Al7BN8 [Cm], B-site Ce (Ce_B), an ordered alloy | DFT (r2SCAN) | distance from the Ce atom to its nearest neighbour, N (charge +1): 2.19 Å | displacement of the Ce atom from the lattice site (charge +1): 0.15 Å | distance from the Ce atom to its nearest neighbour, N (charge 0): 2.28 Å | displacement of the Ce atom from the lattice site (charge 0): 0.13 Å | distance from the Ce atom to its nearest neighbour, N (charge -2): 2.26 Å | displacement of the Ce atom from the lattice site (charge -2): 0.10 Å